Calculated properties

r2SCAN predicts that CaPtRhO6 (P-31c) has an average Bader volume per Ca atom of 12.2 Å^3, an average Bader volume per Pt atom of 12.0 Å^3, an average Bader volume per Rh atom of 10.2 Å^3 and an average Bader volume per O atom of 13.4 Å^3. r2SCAN gives Cu2NiGeSe4 (C2) a Fermi-level density of states of 0.098 per eV per atom. r2SCAN predicts that Mg8Sn2Si (C2/m) has a λ at the reflectance dip of 650 nm and a reflectance at the dip of 58 %. HSE06 gives CsNbO(SO4)2 (Pnma) a calculated electronic band gap of 4.6 eV. r²SCAN+rVV10 predicts that YZrBi (P4/nmm) has an electron occupation of the 6p subshell per bismuth atom of 3.7 and a centroid of the occupied Bi 6p PDOS (E_F = 0) of -3.35 eV. r2SCAN predicts that Ti2FeAs (P2_1/m) (remark: metallic, and in good metals electrons carry most of the heat) has a B/G of 2.82, a longitudinal wave velocity of 5.55 km s⁻¹, a speed of sound (transverse waves) of 2.72 km s⁻¹, a mean sound velocity v_m of 3.06 km s⁻¹, a Debye temperature θ_D of 368 K and a minimum lattice contribution to the thermal conductivity of 1.0 W/m-K. r2SCAN predicts that Sr5AuP (P2_1/m) has a saturation magnetisation μ_0M_s of 0.016 T and a spin polarization of the density of states at the Fermi level of 12 %. r2SCAN predicts that Rh3AuGa2 (P4/mmm) has a nearest-neighbour Rh–Ga distance of 2.51 angstrom and a nearest-neighbour Rh–Au distance of 2.84 angstrom.